Calculated properties

bare (100) face of TiN, reaction Ru(tmm)(CO)3 → Ru(tmm)(CO)2* + CO* (Ru(tmm)(CO)3 = tricarbonyl(trimethylenemethane)ruthenium) at a full inhibitor layer of CF3C2H4SH (bound by CF3C2H4SH → C3H4SF3* + ½ H2; 5.6 per nm²), less one molecule per cell,, 1.78 nm² slab cell, gas phase at 10 Pa; transition-state theory on rev-vdW-DF2//r2SCAN+rVV10 (remark: not checked against measurements; a structure isn't fully relaxed; from a constrained structure, not a true saddle; with estimated vibrations); log10 of the reactive uptake coefficient at 250 °C: -34.5
bare W-terminated WC(0001), reaction Mo(CO)6 → MoC4O4* + CO* + CO*, 0.88 nm² slab cell, gas phase at 10 Pa; transition-state theory on optB88-vdW//r2SCAN+rVV10 (remark: r2SCAN+rVV10 missed its lab check on sticking probabilities; a higher saddle may lie on the way; an upper limit; no saddle was found); log10 of the reactive uptake coefficient at 250 °C: 0.0